{"compound": "ScTiN2", "space_group": "R-3m", "method": "r2SCAN", "volumetric mass density [g/cm³]": 4.88, "signed distance to the hull of all other phases (positive above) [meV atom⁻¹]": -1, "cohesion energy [eV/atom]": 6.63}
{"compound": "ZnSc₂Se₄ spinel", "method": "r2SCAN+rVV10", "E_f [eV/atom]": -1.63}
{"compound": "Gd₄Fe₃O₁₂", "space_group": "P1̄", "method": "HSE06", "theoretical band-gap energy [eV]": 1.70}
{"compound": "Fe4N3", "space_group": "I4/mmm", "method": "r2SCAN", "largest site-resolved magnetic moment [μB]": 2.95, "magnetisation μ0M [T]": 2.21, "modulus of the electron spin polarization P(EF) [%]": 8, "energy by which FM order is favored over the best competing order [meV per magnetic atom]": 17}
{"compound": "SrCu11Cd6AlGe5Te24", "space_group": "P1", "method": "r2SCAN", "volumetric mass density [g/cm³]": 5.74, "signed distance to the hull of all other phases (positive above) [meV atom⁻¹]": 70, "cohesion energy [eV/atom]": 2.95, "electronic DOS g(EF) [per eV per atom]": 0.02}
{"compound": "CaRh", "space_group": "Pm3̄m", "method": "r2SCAN", "mean atomic volume [Å^3/atom]": 19.5}
{"compound": "TiSnF₈", "space_group": "Cmmm", "system": "(0 1 0) slab", "method": "HSE06, as a correction to r2SCAN+rVV10", "IP_HSE06 [eV]": 12.32, "HSE06 electron affinity [eV]": 6.37}
{"compound": "Nb₆AsS₇", "space_group": "P6̄", "system": "interstitial He", "method": "r2SCAN", "E_bind (single He interstitial) [eV]": -0.02, "volume change on inserting one He atom [Å³]": 0.4, "change in the cell's net magnetic moment due to a single helium interstitial [μB]": 0.00}